formula & space group & case & theory & remark & result \\
\hline
tetragonal lead titanate & - & P at an interstitial site & DD-RSH-CAM & a lower state may be missing; this method missed its lab check & (3+/2+) defect level above the top of the valence band 2.60 eV; (3+/2+) defect level below the bottom of the conduction band 1.28 eV; (2+/1-) defect level above the top of the valence band 2.83 eV; (2+/1-) defect level below the bottom of the conduction band 1.05 eV \\
anatase titanium dioxide & - & vanadium incorporated on the Ti sublattice & DD-RSH-CAM & less sure for a partly filled d or f shell; this method missed its lab check & (1+/0) defect level above the top of the valence band 1.94 eV; (1+/0) defect level below the bottom of the conduction band 2.72 eV; (0/1-) defect level above the top of the valence band 2.97 eV; (0/1-) defect level below the bottom of the conduction band 1.69 eV \\
SH substituting for Se in freestanding monolayer 2H-MoSe2 & - & - & r²SCAN+rVV10 & such values missed their lab check & (1+/0) defect level above the top of the valence band 1.03 eV; (1+/0) defect level below the bottom of the conduction band 0.54 eV; charge-state transition energy E(+1/0) on the absolute vacuum scale -4.55 eV; (0/1-) defect level above the top of the valence band 1.81 eV; (0/1-) defect level below the bottom of the conduction band -0.24 eV; charge-state transition energy E(0/-1) on the absolute vacuum scale -3.77 eV \\
an adatom of In on free-standing monolayer 2H-MoS2 & - & - & HSE06 & depends on the cell's size; such values missed their lab check & (1+/0) defect level above the top of the valence band 1.72 eV; (1+/0) defect level below the bottom of the conduction band 0.51 eV; charge-state transition energy E(+1/0) on the absolute vacuum scale -4.66 eV \\
C_Se in free-standing monolayer GaSe & - & - & rev-vdW-DF2 & such values missed their lab check & (0/1-) defect level above the top of the valence band 1.24 eV; (0/1-) defect level below the bottom of the conduction band 0.63 eV; charge-state transition energy E(0/-1) on the absolute vacuum scale -4.78 eV; (1-/2-) defect level above the top of the valence band 2.64 eV; (1-/2-) defect level below the bottom of the conduction band -0.77 eV; charge-state transition energy E(-1/-2) on the absolute vacuum scale -3.38 eV \\
yttrium aluminum nitride (YAl3N4) & #8 & Cu incorporated on the Y sublattice, atomically ordered alloy & G₀W₀@r²SCAN + r²SCAN relaxation energies & not converged with the cell's size; less sure for a partly filled d or f shell; an unsure finite-size correction; the host's gap may be too narrow; not checked against measurements & (4+/2+) defect level above the top of the valence band 0.39 eV \\
wurtzite gallium nitride & #186 & Ru at an interstitial site, spin magnetic moments of 1 and 0 μB in charge states +1 and 0, respectively, metastable in charge state +1 & HISS & one charge is never the lowest (negative U); the spin is unsure; this method missed its lab check & (1+/0) defect level above the top of the valence band 2.80 eV; (1+/0) defect level below the bottom of the conduction band 1.26 eV \\
H interstitial impurity inside a free-standing trigonal-prismatic (2H) WS2 monolayer & - & - & HSE06 & depends on the cell's size; the same atoms are lower as another defect; such values missed their lab check & (0/1-) defect level above the top of the valence band 2.56 eV; (0/1-) defect level below the bottom of the conduction band -0.20 eV; charge-state transition energy E(0/-1) on the absolute vacuum scale -3.55 eV \\